| Crystal | Symmetry | System | Theory | Result |
|---|---|---|---|---|
| NiSn₄ | #125 | - | PBEsol+DMFT | largest paramagnetic-state d-shell local moment at long times 0.039 Bohr magnetons; instantaneous d-shell moment (maximum over sites) 0.956 Bohr magnetons |
| TiNiAs(0 0 1) | #62 | 10.6 Å film | PBEsol+DMFT | largest paramagnetic-state d-shell local moment at long times 0.644 Bohr magnetons; instantaneous d-shell moment (maximum over sites) 1.728 Bohr magnetons; m*/m_band 1.466 |
| Ti₄SnN₂O | #187 | - | PBEsol+DMFT | largest paramagnetic-state d-shell local moment at long times 0.118 Bohr magnetons; instantaneous d-shell moment (maximum over sites) 1.556 Bohr magnetons |
| WVS₃Se | #44 | neutral Se-on-W antisite defect, 24-atom cell | PBEsol+DMFT | largest paramagnetic-state d-shell local moment at long times 0.507 Bohr magnetons; instantaneous d-shell moment (maximum over sites) 1.840 Bohr magnetons |